{"formula": "M-phase (P21/c) Hf0.5Zr0.5O2 (011) film with 8 layers of metal ions and vacuum on both sides", "case": "Hf and Zr on alternate atomic planes, top and bottom surfaces each with 3 O exchanged for 3 NH per 38 Å² cell", "xc": "r2SCAN+rVV10", "remark": "not checked against measurements; sensitive to the arrangement of H; the k-mesh can miss a band edge", "ionization energy of the surface with the higher vacuum level [eV]": 5.36, "E_vac − E_VBM at the surface with the lower E_vac [eV]": 5.34, "EEA on the high-vacuum-level side of the film [eV]": 1.60, "electron affinity of the surface with the lower vacuum level [eV]": 1.58, "calculated bandgap energy (counting any surface states) [eV]": 3.76}
{"formula": "t-ZrO2 (100) slab in vacuum (P42/nmc, 8 cation layers)", "case": "Miller indices based on a 3.6 × 3.6 × 5.2 Å unit cell, each surface carrying 1 extra O in peroxide form per 37 Å² cell", "xc": "one-shot HSE06 on r2SCAN+rVV10 orbitals and geometries", "remark": "not checked against measurements; it may have no barrier to the lower form; only metastable; the k-mesh can miss a band edge", "average ionization potential of the two surfaces [eV]": 7.10, "electron affinity averaged over both surfaces [eV]": 2.16, "calculated bandgap energy (counting any surface states) [eV]": 4.94}
{"formula": "M-phase (P21/c) HfO2 (110) film with 8 layers of metal ions and vacuum on both sides", "case": "F substituted for O at 2 F per O, 1 O replaced per 38 Å² on each face", "xc": "one-shot HSE06 on r2SCAN+rVV10 orbitals and geometries", "remark": "this method missed its lab check; the k-mesh can miss a band edge", "depth of the bulk valence band maximum below the average of the two surface vacuum levels [eV]": 9.21}